DFT results

Task: estimate the r²SCAN result for Ga$_{2}$S$_{2}$Se in I4$_{1}$md, No. 109.
Answer: directionally averaged lattice thermal conductivity κ$_{L}$ at 300 K 4.554 W/m·K, κ$_{L}$ (⊥ c, 300 K) 4.688 W/m·K, phonon thermal conductivity along the c-axis at 300 K 4.287 W/m·K and directionally averaged lattice thermal conductivity at 300 K without isotope scattering 4.623 W/m·K